DFT results

[r2SCAN meta-GGA] Sn₄Ni₃ (space group #12), Ni3Sn4-type structure, axes b < c < a, β = 105°, in shear on (010) along [001], other stresses relaxed (remark: this method missed its lab check): ideal shear strength (first maximum of the true stress) = 8.28 GPa, τ_ideal/G = 0.138